Computed values

With ωB97X-D3(BJ), we obtain for gaseous Mo(C4H6)(CO)2 (name: (butadiene)dicarbonylmolybdenum) a shortest centre–ligand Mo–C bond distance of 1.912 Å, a max. central atom-ligand distance d(Mo-C) of 2.265 Å, a θ_C-Mo-C of 83 deg, a smallest C-Mo-C4H6 angle of 103 degrees and a largest C-Mo-C4H6 angle of 130 degrees.
Calculations on gaseous MoCp2H (name: bis(cyclopentadienyl)hydridomolybdenum) with ωB97X-D3(BJ) yield a shortest centre–ligand Mo–C bond distance of 2.225 Å, a max. central atom-ligand distance d(Mo-C) of 2.344 Å, a centre-to-ligand Mo–H distance of 1.679 Å, a centroid–Mo–centroid angle of the Cp rings of 160 deg and a Cp–Mo–H bond angle of 100 deg.
With PBE0-D3(BJ), we obtain for gaseous Mo(CO)5(py) (py: pyridine) a shortest Mo-C bond length (center to ligand) of 1.973 Å, a r_max(Mo–C), central atom to ligand of 2.040 Å, a d(Mo-N), centre to ligand of 2.294 Å, an IAO partial charge of the central Mo atom of 0.25 e and a QTAIM atomic charge q(Mo) at the central atom of 1.35 e.
With ωB97X-D3(BJ), we obtain for gaseous Mo(EtCp)2⁺ (quartet, cation of: bis(ethylcyclopentadienyl)molybdenum) a shortest centre–ligand Mo–C bond distance of 2.314 Å, a max. central atom-ligand distance d(Mo-C) of 2.340 Å and a EtCp-Mo-EtCp angle of 175 degrees.
Calculations on gaseous Mo(CO)4(CNMe)⁺ (doublet, cation of: tetracarbonyl(methyl isocyanide)molybdenum) with ωB97X-D3(BJ) yield a shortest centre–ligand Mo–C bond distance of 2.005 Å, a max. central atom-ligand distance d(Mo-C) of 2.173 Å, a smallest C–Mo–C bond angle of 88 deg and a largest ∠C–Mo–C of 179 deg.
Calculations on gaseous MoMe(CO)3⁻ (singlet, anion of: tricarbonyl(methyl)molybdenum) with ωB97X-D3(BJ) yield a shortest centre–ligand Mo–C bond distance of 1.907 Å, a max. central atom-ligand distance d(Mo-C) of 2.261 Å, a smallest C–Mo–C bond angle of 83 deg and a largest ∠C–Mo–C of 130 deg.
Calculations on gaseous MoCp2(OMe)2⁻ (quartet, rearranged, anion of: bis(cyclopentadienyl)dimethoxomolybdenum) with ωB97X-D3(BJ) (remark: a ground state's spin is unsure) yield a minimum internuclear distance r_min(Mo–C) of 2.338 Å and a minimum internuclear distance r_min(Mo–O) of 2.009 Å.
Calculations on gaseous MoCpH(CO)2⁺ (doublet, cation of: dicarbonyl(cyclopentadienyl)hydridomolybdenum) with ωB97X-D3(BJ) yield a shortest centre–ligand Mo–C bond distance of 2.064 Å, a max. central atom-ligand distance d(Mo-C) of 2.318 Å, a centre-to-ligand Mo–H distance of 1.658 Å, a θ_C-Mo-C of 93 deg, a θ(C-Mo-Cp) of 130 deg and a C-Mo-H bond angle of 71 deg.
With ωB97X-D3(BJ), we obtain for gaseous MoCp2Me⁻ (singlet, anion of: bis(cyclopentadienyl)(methyl)molybdenum) a shortest centre–ligand Mo–C bond distance of 2.213 Å, a max. central atom-ligand distance d(Mo-C) of 2.317 Å, a θ(C-Mo-Cp) of 106 deg and a centroid–Mo–centroid angle of the Cp rings of 148 deg.
With ωB97X-D3(BJ), we obtain for gaseous Mo(iPrCp)H2⁺ (triplet, rearranged, cation of: dihydrido(isopropylcyclopentadienyl)molybdenum) a minimum internuclear distance r_min(Mo–C) of 2.216 Å and a minimum internuclear distance r_min(Mo–H) of 1.785 Å.
With r²SCAN+rVV10, we obtain for Mo(110) under a methylated silica monolayer that faces it with 2 methyl groups and 2 hydroxyl groups per Si8O12 cell (a model of a low-k dielectric) (remark: an idealized interface) a shortest Mo···C contact of 2.85 Å, a shortest Mo···H contact of 2.35 Å, a shortest Mo···O contact of 2.37 Å, a shortest Mo···Si contact of 3.77 Å, a work function including the monolayer's own dipole of 2.94 eV and a Bader charge of the monolayer per cell of -0.39 e.
Calculations on gaseous MoCp2H2⁺ (doublet, cation of: bis(cyclopentadienyl)dihydridomolybdenum) with ωB97X-D3(BJ) yield a shortest centre–ligand Mo–C bond distance of 2.296 Å, a max. central atom-ligand distance d(Mo-C) of 2.302 Å, a centre-to-ligand Mo–H distance of 1.658 Å, a centroid–Mo–centroid angle of the Cp rings of 152 deg, a Cp–Mo–H bond angle of 102 deg and a θ_H-Mo-H of 63 deg.
Calculations on gaseous Mo(C2H4)(CO)3⁻ (doublet, anion of: tricarbonyl(ethylene)molybdenum) with ωB97X-D3(BJ) yield a shortest centre–ligand Mo–C bond distance of 1.902 Å, a max. central atom-ligand distance d(Mo-C) of 2.275 Å, a smallest C–Mo–C bond angle of 87 deg, a largest ∠C–Mo–C of 94 deg, a smallest C-Mo-C2H4 angle of 102 degrees and a largest C-Mo-C2H4 angle of 156 degrees.
With PBE0-D3(BJ), we obtain for gaseous MoEt6 a shortest Mo-C bond length (center to ligand) of 2.127 Å, a r_max(Mo–C), central atom to ligand of 2.196 Å, an IAO partial charge of the central Mo atom of 1.22 e and a QTAIM atomic charge q(Mo) at the central atom of 1.74 e.
Calculations on gaseous Mo(iPrCp)2H2 (name: dihydridobis(isopropylcyclopentadienyl)molybdenum) with ωB97X-D3(BJ) yield a shortest centre–ligand Mo–C bond distance of 2.223 Å, a max. central atom-ligand distance d(Mo-C) of 2.332 Å, a shortest centre–ligand Mo–H bond distance of 1.664 Å, a max. central atom-ligand distance d(Mo-H) of 1.674 Å, a θ_H-Mo-H of 76 deg and a H-Mo-iPrCp angle of 101 degrees.
Calculations on gaseous Mo(C6H6)(CO)3 with PBE0-D3(BJ) yield a shortest Mo-C bond length (center to ligand) of 1.970 Å, a r_max(Mo–C), central atom to ligand of 2.340 Å, an IAO partial charge of the central Mo atom of 0.34 e and a QTAIM atomic charge q(Mo) at the central atom of 1.20 e.